Simulation summary

We ran r2SCAN + one-dimensional multiphonon theory with HSE06 coupling on the C-F pair (C_Si–F_C) in 4H-silicon carbide (on a hexagonal Si lattice site and a quasi-cubic C lattice site, total spin moment 1 μB in the +2 charge state and 0 μB in the +1 charge state) (remark: may be a broken-symmetry spin state; one vibration describes it poorly; other routes probably dominate; such values missed their lab check badly, and real capture can be far faster) and found that its σp(T = 300 K) for direct multiphonon capture of a hole at a defect of charge +1 is 3.6e-22 cm².